Simulation summary

the gas-phase dissociation Fe(C6H6)(C4H6) → Fe(C4H6) + C6H6, ligand: butadiene by PBE0-D3(BJ)//ωB97X-D3(BJ) (remark: not checked against measurements; the double hybrid and the other functionals disagree) → bond dissociation energy at 0 K 1.41 eV
GaAs in F-43m, interstitial lithium atom at a (110)-oriented antiphase boundary, after sliding sideways from the ideal structure, charge +1, relative to its lowest site in the bulk by r2SCAN (VASP) (remark: not checked against measurements) → site energy at 7.1 Å from the fault center with 4 As neighbors 0.007 eV, site energy ΔE with a coordination shell of 4 Ga and 6 As, 9.0 Å from the central plane of the planar defect 0.129 eV
W in Pm-3n, C_i migration by RPBE on rescaled r2SCAN geometries (remark: the same calculation in r2SCAN missed its lab check on diffusivities) → classical energy barrier to three-dimensional migration (no ZPE) 0.76 eV, activation energy for three-dimensional migration including r2SCAN zero-point energy 0.74 eV
gaseous IrCp(NCMe), name: (acetonitrile)(cyclopentadienyl)iridium by ωB97M-V without VV10//ωB97X-D3(BJ) → permanent electric dipole moment 2.78 D
amorphous In-Ga oxide (In:Ga = 1:5), Ga atom (bonded to 4 O at 1.82 to 1.90 Å) (the higher in coupling of 2 such), defect-free, quenched sample 7 by HSE06 on r2SCAN geometries (remark: such values missed their lab check; a learned potential made the glass) → C_Q(⁷¹Ga) 23.8 MHz
clean β-Ga2O3 (010) surface, ordered monolayer of the sulfonic acid C6H6O3S (R-SO3H → RSO3* + H*, R = phenyl, H* on a surface anion) by optB88-vdW on rev-vdW-DF2 geometries (remark: this kind of calculation missed its lab check) → coverage Γ of lowest E per molecule (tested at 1.46, 2.91 and 4.37) 1.46 molecules/nm²
SiH3 adsorbed at the bare (-111) face of monoclinic HfO2, coverage 0.76 per nm², intact by r2SCAN+rVV10 → surface deformation energy 1.25 eV, E_def(adsorbate) 0.02 eV, interaction energy of the deformed adsorbate and surface -2.79 eV, nonlocal correlation contribution to the adsorption energy (dispersion) -0.21 eV, adsorption ΔZPE 0.15 eV, ω_max of the adsorbate (harmonic) 2232 cm-1
ZrSiO4 in I41/amd, interstitial H, charge +1, C1 symmetry, local vibrational mode: the highest of 4, mainly a stretch of O-H by DFT-r2SCAN (remark: rough, as the stretch pulls hard on its neighbours) → harmonic vibrational wavenumber 3194 cm-1, ω_harm (defect H → D) 2326 cm-1, harmonic vibrational frequency with ¹⁸O substituted for ¹⁶O at an O site 1.00 Å from the defect H atom 3183 cm-1
indium gallium oxide (amorphous, 2 In per 1 Ga), Ga atom (bonded to 5 O; 2.82 Å from the defect) at interstitial H (charge -1; as a hydroxyl; nearest metals Ga at 2.5 Å, In at 2.6 Å, In at 2.7 Å, Ga at 2.8 Å and In at 3.5 Å) by HSE06 on r2SCAN geometries (remark: such values missed their lab check; a learned potential made the glass; it may ionize in a larger cell; metals trap two of the electrons, and in HSE06 such forms are almost never as stable as charge +1; the sign means little, as η is near 1) → C_Q(⁷¹Ga) 14.5 MHz
zinc-blende BP in F-43m, Au on B's site, with the pure elements as reservoirs by r2SCAN with HSE06 band edges (remark: not converged with the cell's size; not checked against measurements) → ΔHf (EF = E_VBM + Eg/2) 5.09 eV, equilibrium charge state for a mid-gap Fermi level 0.00 e
Si-site N complexed with H in the vicinity of the Si(001)–HfO2 interface, 8.2 Å into the Si from interface 2, the lower (001) face of Si against HfO2 by DFT-HSE06 (remark: one site in one model; the passivant doesn't stay bonded at the defect; not checked against measurements) → passivation reaction energy ΔEr (products minus reactants, H2 molecules as the atom reservoir, EF at mid-gap of Si) -0.64 eV
the reaction HCOOH* → COOH* + H* on Ru(0001) precovered with 1.3 chd per nm², 1.59 nm² cell, chd: 1,3-cyclohexadiene by optB88-vdW//rev-vdW-DF2 (remark: not checked against measurements; the search may have missed a lower arrangement of the layer) → ΔE of reaction with adsorbates at infinite separation -0.71 eV
4H-SiC in P63mc, Ir on Si's site, 4H polytype, charge 0, spin 1/2, on the hexagonal site of Si, about Cs symmetry, nucleus: C with 4 Si at 1.88 to 1.89 Å, 4.76 Å from the atom with the most spin, mean of 2 alike by DD-PBE0 on HSE06 geometries → carbon-13 contact hyperfine coupling 18.9 MHz, anisotropic ¹³C HFC A_aniso (A∥ = A_iso + 2A_aniso) 1.61 MHz, Voronoi spin population of the atom 0.018 electrons
bixbyite Y2O3, pair made of the oxygen vacancy and a substitutional hafnium impurity at the yttrium site, in its lowest form at each charge by DD-r2SCAN (remark: not checked against measurements) → lowest eigenvalue of the elastic dipole tensor in charge state +1, with the Fermi level at the VBM (positive for lattice expansion) -8.3 eV, middle eigenvalue of the elastic dipole tensor, charge state +1, EF at the valence band maximum (positive for lattice expansion) -6.4 eV, elastic dipole tensor, max. principal value (q = +1, EF at VBM, > 0 for expansion) -4.2 eV
the reaction Al(CH3CH(CH2)CH3)3F* → Al(CH3CH(CH2)CH3)2F* + CH3CH(CH2)CH3* on Al-terminated D023-ZrAl3(110) by rev-vdW-DF2 → d(Al–C) at the transition state for the bond being cleaved 2.27 angstrom, magnitude of the TS imaginary frequency with the slab atoms held fixed 370 cm-1, Bader charge on the adsorbate in the transition state (net) -1.01 e, zero-point energy correction to the forward activation energy -0.03 eV
gaseous Sc(NH2), name: amidoscandium by binary-encounter-Bethe (BEB) theory on Hartree-Fock orbitals with an ωB97M-V threshold (remark: not checked against measurements; its ionization threshold is unsure) → Maxwellian EII rate coefficient at kT_e = 2 eV 2.9e-15 m³/s, Maxwellian EII rate coefficient at kT_e = 3 eV 1.1e-14 m³/s, Maxwellian EII rate coefficient at kT_e = 5 eV 3.4e-14 m³/s, Maxwellian EII rate coefficient at kT_e = 10 eV 1e-13 m³/s
indium zinc oxide (amorphous, 1 In per 5 Zn), O atom (bonded to 4 Zn at 1.90 to 2.01 Å), defect-free, quenched sample 6 by HSE06 on r2SCAN geometries (remark: such values missed their lab check; a learned potential made the glass) → oxygen-17 quadrupolar coupling C_Q 0.98 MHz
alpha-SnO in P4/nmm, N on O's site, charge -1, S4 but nearly D2d symmetry by DFT-r2SCAN → mean N–Sn distance (defect N to 4 Sn neighbours) 2.171 angstrom, total magnetic moment (spin contribution) 0 Bohr magnetons
wurtzite-type AlN with beryllium substituted on 4.17% and titanium on 4.17% of the cation sites, stress-free, one quasi-random Al44Be2Ti2N48 cell, uniform polarization reversal through the layered hexagonal structure by DFT-r2SCAN (remark: the same calculation in r2SCAN+rVV10 missed its lab check; real films switch at far lower fields) → intrinsic switching field from the maximum slope of the energy path, forward 28.2 MV/cm, intrinsic coercive field from the maximum slope of the switching path, backward 28.0 MV/cm
amorphous Ga-Zn oxide (Ga:Zn = 1:2), O atom (bonded to 4 Zn; 2.82 Å from the defect) at an O vacancy holding one H (charge +1; as H on metal; the missing O was bonded to 1 Ga and 3 Zn; nearest metals Ga at 1.8 Å, Zn at 2.0 Å, Zn at 2.3 Å, Zn at 3.1 Å and Ga at 3.4 Å) by HSE06 on r2SCAN geometries (remark: such values missed their lab check; a learned potential made the glass; includes a lasting rearrangement of the glass) → oxygen-17 quadrupolar coupling C_Q 1.37 MHz
reaction Cu(Me-amd)* → Cu* + Me-amd* on Al-terminated θ-CuAl2(001) precovered with 15.7 Al per nm², 1.46 nm² cell, Me-amd: N,N'-dimethylacetamidinate by r2SCAN+rVV10//rev-vdW-DF2 (remark: the same calculation in rev-vdW-DF2 missed its lab check on clean surfaces' barriers; the clean surface was searched harder than the layer; the clean surface's value is doubtful) → ΔEa,app (covered − clean), with gas-phase reference states -0.44 eV
WH3Cl2 + SiH4 → WH4Cl + SiH3Cl (gas-phase ligand exchange) by r2SCAN-D4//ωB97X-D3(BJ) (remark: not checked against measurements; strong spin-orbit coupling is left out) → 298 K activation enthalpy for the doublet channel measured from the separated-reactant asymptote 73.2 kJ mol⁻¹
Al vacancy near the interface of pseudomorphic Al0.25Ga0.75N on GaN(0001), 4.2 Å into the Al0.25Ga0.75N from interface 1, the Ga face, (0001), of GaN against Al0.25Ga0.75N, at a site bonded to 4 N by DFT-HSE06 (remark: one site in one model; a metastable level; the defect moves or rebonds away from this site; this method missed its lab check) → +3/0 trap level above the GaN valence band edge 0.90 eV
Co(0001) with a single adatom, reaction Co* + 2 HCOOH(g) → Co(HCOO)2(g) + H2(g) at the added Co atom (originally bonded to 3 Co), 1.31 nm² cell by r2SCAN+rVV10 (remark: not checked against measurements) → net reaction energy per atom removed 0.42 eV
reaction 3 Ni(s) + O3(g) → 3 NiO(s) by r2SCAN+rVV10//rev-vdW-DF2 (remark: not checked against measurements) → reaction energy (electronic) -9.33 eV, ΔrG at 200 °C, pi = 1 bar for every gas -8.40 eV, ΔrG at 300 °C, pi = 1 bar for every gas -8.21 eV, ΔrG at 400 °C, pi = 1 bar for every gas -8.03 eV
TaBr adsorbed on Si-terminated TaSi2(10-12) precovered with 15.7 Si per nm², 1.53 nm² cell by rev-vdW-DF2 (remark: the layer has a lower arrangement that the search missed; the layer is metastable) → shortest interfacial Ta–Si bond, adsorbate Ta to surface Si 2.51 angstrom, minimum Ta-Ta bond length between adsorbate and surface 3.27 angstrom, d(Ta–Br) in the adsorbate 2.51 angstrom
SiHCl3 adsorbed on bare AlN(10-10), coverage 1.08 per nm², intact by rev-vdW-DF2//r2SCAN+rVV10 (remark: not checked against measurements; partly dissociated, with a bond stretched by over 18%; at best metastable, as a reacted form is lower in r2SCAN+rVV10) → energy of adsorption, negative when adsorption is favorable -2.74 eV
layered hexagonal (held flat) AlN with Si on 6.25% of the cation sites and compensating vacancies on 2.08% of the cation sites, clamped to the wurtzite phase's (0001) plane at +2% biaxial strain, one quasi-random Al44Si3N48 cell by DFT-r2SCAN (remark: not checked against measurements) → film energy relative to the wurtzite-type film 278.3 meV per formula unit
monoclinic ZrO2 in P21/c, pair made of a substitutional yttrium impurity at the zirconium site and a substitutional silicon impurity at the zirconium site, charge 0, spin 1/2, about C1 symmetry, nucleus: Zr with 7 O at 2.05 to 2.27 Å, 2.27 Å from the atom with the most spin by DFT-HSE06 (remark: a lower, rearranged state exists) → quadrupolar coupling constant of ⁹¹Zr -27.4 MHz, quadrupole asymmetry parameter 0.50, Voronoi spin population of the atom -0.006 electrons, s-projected spin magnetization within the atom's PAW sphere -0.001 electrons, site-projected net spin of p character (PAW sphere) -0.001 electrons, integrated d spin density inside the atomic PAW sphere -0.004 electrons
hydroxylated wurtzite ZnO(10-10) bearing terminal OH, bridging OH and H2O at 3.0, 3.0 and 3.0 per nm² respectively, surface O atom (bonded to H and 3 Zn; donating an H bond to O; 1.8 Å below the adsorbate-free surface's top heavy atom) beside reacted acetylacetone (enol) (split into C5H7O2 (on Zn) and H (on O)), coverage 0.75 per nm² by PBEsol ΔSCF on r2SCAN+rVV10 geometries (remark: other products may be lower) → BE(O 1s) relative to E_vac of the surface prior to adsorption (single-line experimental calibration) 536.50 eV, oxygen 1s core-electron binding energy shift (ΔCEBE) from the same level in the substrate 1.45 eV
SiO2 on Si0.5Ge0.5(001) strained to the silicon lattice, Si dangling bond (backed by two Si and one Ge, a model of the Pb1 centre) near the interface, 1.0 Å into the Si0.5Ge0.5 from interface 1, total charge 0, reaction: Si• + HF → Si-F + H by DFT-HSE06 (remark: one path at one site in one model; not checked against measurements) → ΔE of reaction, isolated reactants to isolated products 0.60 eV
formation of Si(CH3)3(N(CH3)2) and SiH3CH3 from Si(CH3)4 and SiH3N(CH3)2 by gas-phase ligand exchange by ωB97X-D3(BJ) → entropy of activation at 298 K and 1 bar (singlet pathway, from separated reactants) -209.9 J/(mol K), change in zero-point energy on going from the free reactants to the singlet transition state 14.7 kJ mol⁻¹